Simulation summary

| compound | space group | theory | result |
|---|---|---|---|
| zirconium nitride fluoride | P21/c | r2SCAN meta-GGA | B/G ratio 2.46; speed of sound (longitudinal) 6.77 km s⁻¹; transverse sound velocity 3.48 km s⁻¹; average speed of sound 3.89 km s⁻¹; θD 497 K; minimal lattice thermal conductivity (k_min) 1.4 W m⁻¹ K⁻¹ |
| Fe3V2Ge2 | R3m | r2SCAN + SOC | band gap Eg including spin-orbit coupling (r2SCAN) 0.43 eV |